At the HSE06 ΔSCF on r2SCAN geometries level, the vacancy-N pair (V_P–N_P) in zinc blende InP (charge +3, atom: In with 1 N at 2.16 Å, 2 P at 2.53 Å and 1 In at 3.40 Å, 2.2 Å from the defect) (remark: such values missed their lab check, which had only other elements; one k-point can split like atoms by about 0.3 eV) shows an In 3d BE shift vs. pristine crystal of 1.48 eV.
According to LAK ΔSCF on r2SCAN geometries, an In atom (neighbours O at 2.05, 2.07, 2.17, 2.28, 2.35 and 2.47 Å; nearest metal Zn at 3.18 Å) in amorphous ternary oxide containing indium and zinc in a mole ratio of 1 to 3 (defect-free, quenched sample 5) (remark: not checked against measurements; a learned potential made the glass) has an In 3d core-level shift (CLS) from the mean In binding energy in the pristine film of 0.00 eV.
According to HSE06 ΔSCF on r2SCAN geometries, an In atom (neighbours O at 2.10, 2.10, 2.11, 2.14 and 2.28 Å; nearest metal In at 3.11 Å; 2.84 Å from the defect) at an O vacancy (charge +2; the missing O was bonded to 2 In and 1 Zn; nearest metals Zn at 2.3 Å, In at 2.3 Å, In at 2.8 Å, In at 3.1 Å and In at 3.2 Å) in a-InGaZnO (In:Ga:Zn = 2:1:3) (remark: not checked against measurements; a learned potential made the glass; without the cell's charged background, about 0.2 eV higher per unit of positive charge) has an In 3d core-level shift (CLS) from the mean In binding energy in the pristine film of 0.37 eV.
At the r2SCAN ΔSCF level, an In atom (with a share of the trapped electrons; neighbours O at 2.11, 2.19 and 2.19 Å; nearest metal Zn at 2.60 Å; 2.87 Å from the defect) at interstitial H (charge -1; as a hydroxyl; nearest metals Ga at 2.5 Å, Zn at 2.7 Å, Ga at 2.8 Å, Zn at 2.9 Å and In at 2.9 Å) in amorphous In-Ga-Zn oxide (In:Ga:Zn = 1:3:6) (remark: not checked against measurements; a learned potential made the glass; metals trap two of the electrons, and in HSE06 such forms are almost never as stable as charge +1; includes a lasting rearrangement of the glass; without the cell's charged background, about 0.2 eV higher per unit of positive charge) shows an In 3d core-level shift (CLS) from the mean In binding energy in the pristine film of -0.50 eV.